Computed values

crystal, space group, method, result
TiAl3-type Pd₃Ta, -, r²SCAN, r2SCAN logarithmically averaged phonon energy ħω_log 15.3 meV; twice the first moment of the Eliashberg function α²F(ω) 52 meV²
Cu₄Se₂TeTl, P4/mmm, r²SCAN, r2SCAN logarithmically averaged phonon energy ħω_log 9.7 meV; twice the first moment of the Eliashberg function α²F(ω) 24 meV²
B₄MgTi, P6/mmm, r²SCAN, r2SCAN logarithmically averaged phonon energy ħω_log 60.3 meV; clean-limit London penetration depth (r2SCAN) 53 nm; r2SCAN superconducting coherence length in the clean limit 2892 nm; Fermi-surface variation of the superconducting energy gap Δ calculated with r2SCAN 362 %; electron–phonon coupling constant times mean square phonon energy in r2SCAN 1520 meV²
Hf₅N₇Sc₂, I4/mmm, r²SCAN, r2SCAN logarithmically averaged phonon energy ħω_log 25.6 meV; clean-limit London penetration depth (r2SCAN) 35 nm; r2SCAN superconducting coherence length in the clean limit 108 nm; Fermi-surface variation of the superconducting energy gap Δ calculated with r2SCAN 85 %; electron–phonon coupling constant times mean square phonon energy in r2SCAN 1071 meV²